First-principles data

crystal	symmetry	case	method	result
SnPtS2Se2	Pm	ultrathin sheet, 3 layers	PBE+D3(BJ)	mean distance to the nearest neighbour 2.480 Å; height between the outermost atoms 13.68 Å; mean spacing of the layers 5.378 Å
Na8Ti3SnO12	C2	-	GGA-PBEsol	mean electron mass 0.99 m_e
β-LiGaO2(010) surface	-	9.6 Å film	DFT-LDA	electron affinity 4.0 eV
Ga2NP	P-4m2	O substituting for N, 1 in 8	PBE+D4	calculated gap between filled and empty levels 0.000 eV